First-principles data

| formula | space group | system | functional | adsorption energy of CH3 by the try's functional [eV] |
|---|---|---|---|---|
| Cu₂CoSiO₅ | C2/m | (1 0 0)-oriented surface | r²SCAN | 0.63 |